DFT results

| Compound | Symmetry | System | Method | Remark | Result |
|---|---|---|---|---|---|
| zinc-doped GaAs with a dopant concentration of 10^18.1 cm⁻³, annealed at 500 °C after growth at 750 °C, an anion share of 0 and a hydrogen partial pressure of 10^−2 bar | - | - | VASP (PBEsol with hybrid band edges) | - | log10 of the hole concentration in cm⁻³ 18.04; EA − EV 0.0223 eV; log₁₀ of the charge carried by compensating defects in e per cm³ 13.43; supersaturation Δμ -0.391 eV |
| crystal of GaSb grown at anion share 0.5 and a temperature of 520 °C, with zinc doping of 10^18.77 per cm³ | - | - | HSE (33% exact exchange) defect energies in mass action | an upper limit | log₁₀ of the charge carried by compensating defects in e per cm³ 12 |
| Cu2 La4 S3 | P-3m1 | (10-13) facet | PBE | - | work function 3.30 eV |
| BP, doped with 10^19.6 cm⁻³ Be, grown at 1100 °C with anion share 0 | - | - | Our DFT code (r2SCAN) | - | log10 of the hole concentration in cm⁻³ 19.60; EA − EV 0.0727 eV; supersaturation Δμ 0.122 eV |
| Ba1 Pb3 | Pm-3m | (111) facet | r2SCAN+rVV10 | - | work function 3.02 eV |
| CsTh2ZrAs4 | R-3m | - | r²SCAN | - | atomic volume 29.3 A^3/atom |
| Ba2 Na2 O10 Ta3 | I4/mmm | (001) facet, alternative slab cut | r²SCAN | - | surface formation energy 1.26 J m-2 |
| anion-initiated Al3GaP4 on GaP under +1.4% strain | - | - | HSE06 with PBE spin-orbit shift and PBE potential alignment | positive if it keeps its carrier in the second material | valence-band offset ΔEv 0.448 eV; conduction-band offset ΔEc -0.288 eV |
| Co2 Ga3 Ni1 | P21/m | - | r²SCAN | - | maximum local magnetic moment 0.99 Bohr magnetons; saturation magnetic polarisation Js 0.30 T; absolute DOS spin polarization at EF 21 %; min(E_non-FM) − EFM 24.4 meV per magnetic atom |
| PbZn4Cl12 | P312 | - | rev-vdW-DF2 | - | E_form -1.10 eV/atom |
| cation-first AlGa3P4/SiGe interface with SiGe under −2% strain | - | - | Our DFT code (PBE) | positive if it keeps its carrier in the second material | valence-band offset ΔEv 1.22 eV; conduction-band offset ΔEc 0.140 eV |
| Cu2CdI4 | I-42m | (101) surface | r2SCAN+rVV10 | - | VBM depth below vacuum 5.41 eV |
| ZrO2: monoclinic ZrO2 with 1 Nb added, and 1 O and 1 Zr removed, in charge state +1, structure ecf8d8 | - | - | Our DFT code (PBEsol) | - | energy relative to the starting structure -0.06 eV |
| 4-coordinated vacancy neighboring one dopant atom in Sr-doped polar HfO2 for Δμ(O) = −4.5 eV | - | - | VASP (PBEsol, Makov-Payne) | Fermi level 2 eV below the conduction edge | E^f 2.46 eV |
| Li3AgO2 | Ibam | neutral Ag vacancy | r²SCAN | - | change in net magnetic moment per vacancy 0.00 Bohr magnetons |
| Si: the Si(001) surface with 1 C, 2 O and 3 H added, structure 9a87b7 | - | - | Our DFT code (PBEsol) | - | energy relative to the starting structure -0.59 eV |